- TiTaAg₃Al₃ (space group #25), neutral Al-on-Ti antisite (Al_Ti), supercell size: 32 atoms: PBEsol density of states within about 0.4 eV of the Fermi energy 0.639 states/eV per atom
- monoclinic ordered In$_{0.5}$Ga$_{0.5}$P$_{0.5}$Sb$_{0.5}$ (space group Pm): MACE-MPA-0 (machine-learned potential) average volume per atom 28 Å3/atom